DFT results

Within DFT-r2SCAN, InGa2Al2As5 (space group Cm) (-1% biaxial strain in the (001) plane) is found to have a cell length a of 13.34 Å, a unit-cell parameter b of 4.028 Å, a c-axis length of 9.986 Å, a density ρ of 4.817 g/cm3, a mean nearest-neighbour distance of 2.458 Å and a distance from gallium to the closest atom in its first coordination shell of 2.441 Å.
Within DFT-PBEsol, MgCd2Hg3Se6 (space group P3m1) (+2% uniaxial strain along [1-100]) is found to have a cell length a of 4.368 Å, a c-axis length of 20.92 Å, a density ρ of 6.466 g/cm3, a mean nearest-neighbour distance of 2.631 Å, a distance from selenium to the closest atom in its first coordination shell of 2.584 Å and a maximum first-shell bond length around selenium of 2.670 Å.
Within PBE+D3(BJ), Mo₃S₈W (space group #187) (uniaxial [11-20] strain of -0.75%) is found to have a cell length a of 3.147 Å, a c-axis length of 24.18 Å, a density ρ of 5.855 g/cm3, a mean nearest-neighbour distance of 2.397 Å, a distance from molybdenum to the closest atom in its first coordination shell of 2.395 Å and a maximum first-shell bond length around molybdenum of 2.402 Å.
Within DFT-PBEsol, GeSi5N8 (space group R-3m) (-1.5% biaxial strain in the (0001) plane) is found to have a cell length a of 5.445 Å, a c-axis length of 13.66 Å, a density ρ of 4.617 g/cm3, a mean nearest-neighbour distance of 1.800 Å, a distance from silicon to the closest atom in its first coordination shell of 1.757 Å and a maximum first-shell bond length around silicon of 1.892 Å.
Within PBE+D3(BJ), AsCl₂Fe₄P (space group #99) (biaxial ε∥ = +3%, (001) plane) is found to have a cell length a of 3.541 Å, a c-axis length of 22.52 Å, a density ρ of 4.709 g/cm3, a mean nearest-neighbour distance of 2.365 Å, a distance from chlorine to the closest atom in its first coordination shell of 2.410 Å and a maximum first-shell bond length around chlorine of 2.425 Å.
A two-dimensional structure of Mo₂SSe₃ (in-plane uniaxial ε = +1%, ⊥ shortest lattice translation) was studied in DFT-PBEsol, where its cell length a equals 3.228 Å, its unit-cell parameter b equals 5.654 Å, its mean nearest-neighbour distance equals 2.455 Å, its geometric thickness (center to center of the outermost atoms) equals 3.369 Å, its distance from selenium to the closest atom in its first coordination shell equals 2.510 Å and its maximum first-shell bond length around selenium equals 2.530 Å.
Within DFT-PBEsol, AlCs₂I₆Li (space group #123) is found to have a cell length a of 5.745 Å, a c-axis length of 11.59 Å, a density ρ of 4.608 g/cm3 and a mean nearest-neighbour distance of 2.994 Å.
A sheet of In6TeS2Se3 was studied in DFT-PBE, where its cell length a equals 7.054 Å, its mean nearest-neighbour distance equals 2.647 Å and its geometric thickness (center to center of the outermost atoms) equals 5.636 Å.